{"compound": "clean Mo(110) surface", "system": "Si atom (bonded to 2 F, and to 3 Mo of the surface) of intact adsorbed SiF2, coverage = 0.89/nm2", "method": "r2SCAN ΔSCF on r2SCAN+rVV10 geometries", "remark": "not checked against measurements", "XPS chemical shift of Si 2p3/2 vs. Si bonded to 2 F in SiF2(g) (adsorbate-free surface work function added) [eV]": -5.12, "initial-state Si 2p3/2 binding energy shift (vs. Si bound to 2 F in gaseous SiF2, work function of the adsorbate-free surface added) [eV]": -0.43, "final-state (FS) term of the Si 2p3/2 CLS (ref. Si bound to 2 F in SiF2 gas, adsorbate-free surface WF added) [eV]": -4.69}
{"compound": "monoclinic ZrO2(001) hydroxylated to 7.5 bridged OH groups/nm²", "system": "Si atom (in C3H9Si; bonded to 3 C, and to O of the surface) of the adsorbed product of the step O-H* + SiMe3(NMe2) → O-SiMe3* + HNMe2, coverage = 0.93/nm2", "method": "PBEsol ΔSCF on r2SCAN+rVV10 geometries", "remark": "not checked against measurements; the product may have lower forms", "binding-energy shift ΔEB of the Si 2p3/2 level from that of Si bound to N and 3 C in gaseous (CH3)3SiN(CH3)2 [eV]": -0.43}
{"compound": "clean Cu(100) surface", "system": "Si atom (bonded to N and 3 C) of intact adsorbed SiMe3(NMe2), coverage = 0.99/nm2", "method": "RPBE ΔSCF on r2SCAN+rVV10 geometries", "remark": "not checked against measurements; the hole is probably overscreened in this small cell", "core-level Si 2p3/2 binding-energy shift (relative to Si bonded to N and 3 C in gaseous SiMe3(NMe2), after adding the adsorbate-free surface's work function) [eV]": -0.19}